{"formula": "hexagonal wurtzite CdSe (P6₃mc) containing 2.4×10²⁰ I per cm³ on Se sites, 1.39% of them", "case": "charge-neutral periodic doping, cell fixed to the undoped r2SCAN+rVV10 lattice, dopant site symmetry 3m", "xc": "DFT-r2SCAN", "remark": "not checked against measurements", "mean nearest-neighbor distance of I [Å]": 3.004, "shortest nearest-neighbor distance of I [Å]": 2.996, "longest nearest-neighbor distance of I [Å]": 3.027, "displacement of I from the lattice site [Å]": 0.02, "mean nearest-neighbor distance of the replaced atom in the undoped host [Å]": 2.642}